DFT results

Calculations on a recoiling Al atom in Al2O3 (corundum structure, bonded to 6 O, 190-atom cell at 0 K, kicked about 3° off the line of one of its bonds, away from that neighbour, 14° from pointing at a bonded neighbour, 61° from the c axis, on a line that passes 0.5 Å from the O atom 1.9 Å ahead) with r2SCAN molecular dynamics yield a peak kinetic energy of any non-PKA atom (11.9 eV recoil) of 4.6 eV, a peak kinetic energy of any non-PKA atom (17.2 eV recoil) of 7.4 eV, a peak kinetic energy of any non-PKA atom (20.6 eV recoil) of 9.4 eV, a peak kinetic energy of any non-PKA atom (24.8 eV recoil) of 11.6 eV, a peak kinetic energy of any non-PKA atom (27.1 eV recoil) of 13.1 eV and a peak kinetic energy of any non-PKA atom (29.7 eV recoil) of 14.5 eV.

Calculations on the Mg PKA in magnesium oxide (MgO) (Fm-3m) (184-atom simulation box at 0 K, 6 bonded O neighbours, knock-on along [-0.1 0.11 -1] at 8° to the direction towards one of them, O atom 2.1 Å forward along the recoil axis and 0.3 Å off it) with r2SCAN molecular dynamics yield a peak kinetic energy of any non-PKA atom (11.9 eV recoil) of 5.4 eV, a peak kinetic energy of any non-PKA atom (17.2 eV recoil) of 8.6 eV, a peak kinetic energy of any non-PKA atom (24.8 eV recoil) of 13.3 eV, a peak kinetic energy of any non-PKA atom (35.7 eV recoil) of 20.4 eV, a peak kinetic energy of any non-PKA atom (42.8 eV recoil) of 25.1 eV and a peak kinetic energy of any non-PKA atom (51.4 eV recoil) of 30.5 eV.

With r2SCAN molecular dynamics, we obtain for a recoiling O atom in HfO2 (monoclinic baddeleyite structure, axes a < b < c, β = 99°, bonded to 4 Hf, 192-atom cell at 0 K, kicked along [-1 0.34 0.28], 20° from pointing at a bonded neighbour, on a line that passes 0.7 Å from the Hf atom 2.0 Å ahead) a peak kinetic energy of any non-PKA atom (11.9 eV recoil) of 1.6 eV, a peak kinetic energy of any non-PKA atom (20.6 eV recoil) of 3.0 eV and a peak kinetic energy of any non-PKA atom (24.8 eV recoil) of 3.6 eV.

With r2SCAN molecular dynamics, we obtain for the C PKA in carbon (C) (Fd-3m) (184-atom simulation box at 0 K, 4 bonded C neighbours, knock-on along [0.69 1 -0.38] at 54° to the direction towards one of them, C atom 4.3 Å forward along the recoil axis and 0.8 Å off it) a peak kinetic energy of any non-PKA atom (11.9 eV recoil) of 1.6 eV, a peak kinetic energy of any non-PKA atom (17.2 eV recoil) of 2.3 eV, a peak kinetic energy of any non-PKA atom (20.6 eV recoil) of 2.0 eV, a peak kinetic energy of any non-PKA atom (24.8 eV recoil) of 4.2 eV, a peak kinetic energy of any non-PKA atom (29.7 eV recoil) of 3.7 eV and a peak kinetic energy of any non-PKA atom (35.7 eV recoil) of 4.3 eV.

Calculations on the Si PKA in silicon (Si) (Fd-3m) (4 Si nearest neighbours, 144-atom supercell at 0 K, initial velocity ~3° from [-3-1-1] and 57° from the vector to one of those neighbours, aimed to miss the Si atom 4.5 Å ahead by 0.2 Å) with r2SCAN molecular dynamics yield a peak kinetic energy of any non-PKA atom (6.91 eV recoil) of 2.7 eV, a peak kinetic energy of any non-PKA atom (8.29 eV recoil) of 2.7 eV, a peak kinetic energy of any non-PKA atom (9.95 eV recoil) of 2.5 eV, a peak kinetic energy of any non-PKA atom (11.9 eV recoil) of 1.9 eV, a peak kinetic energy of any non-PKA atom (14.3 eV recoil) of 3.2 eV and a peak kinetic energy of any non-PKA atom (17.2 eV recoil) of 4.8 eV.

Calculations on the As PKA in gallium arsenide (GaAs) (F-43m) (PKA bonded to 4 Ga, 144-atom supercell, 0 K, recoil along [-0.08 -1 -0.75], 33° from the direction to a bonded neighbor, impact parameter 0.6 Å relative to the As atom 4.0 Å ahead) with r2SCAN molecular dynamics yield a peak kinetic energy of any non-PKA atom (6.91 eV recoil) of 2.1 eV, a peak kinetic energy of any non-PKA atom (9.95 eV recoil) of 2.9 eV, a peak kinetic energy of any non-PKA atom (11.9 eV recoil) of 3.4 eV, a peak kinetic energy of any non-PKA atom (14.3 eV recoil) of 3.9 eV, a peak kinetic energy of any non-PKA atom (17.2 eV recoil) of 4.5 eV and a peak kinetic energy of any non-PKA atom (20.6 eV recoil) of 5.2 eV.

Calculations on the N PKA in aluminum nitride (AlN) (P63mc) (wurtzite-type, 192-atom supercell at 0 K, recoil atom 4-fold coordinated by Al, launched along [0.45 -1 0.55 0.56], 32° from head-on with a bonding partner, Al atom 1.6 Å along the launch line and 1.0 Å off it) with r2SCAN molecular dynamics yield a peak kinetic energy of any non-PKA atom (11.9 eV recoil) of 2.7 eV, a peak kinetic energy of any non-PKA atom (17.2 eV recoil) of 3.7 eV, a peak kinetic energy of any non-PKA atom (20.6 eV recoil) of 4.2 eV, a peak kinetic energy of any non-PKA atom (22.6 eV recoil) of 4.5 eV and a peak kinetic energy of any non-PKA atom (24.8 eV recoil) of 4.8 eV.

Calculations on a recoiling N atom in Si3N4 (β-Si3N4 structure, off the threefold axes, bonded to 3 Si, 182-atom cell at 0 K, kicked about 3° off [0001], 34° from pointing at a bonded neighbour, on a line that passes 0.1 Å from the N atom 2.9 Å ahead) with r2SCAN molecular dynamics yield a peak kinetic energy of any non-PKA atom (11.9 eV recoil) of 2.4 eV, a peak kinetic energy of any non-PKA atom (14.3 eV recoil) of 2.8 eV, a peak kinetic energy of any non-PKA atom (17.2 eV recoil) of 3.3 eV, a peak kinetic energy of any non-PKA atom (18.8 eV recoil) of 3.6 eV, a peak kinetic energy of any non-PKA atom (20.6 eV recoil) of 3.9 eV and a peak kinetic energy of any non-PKA atom (24.8 eV recoil) of 4.4 eV.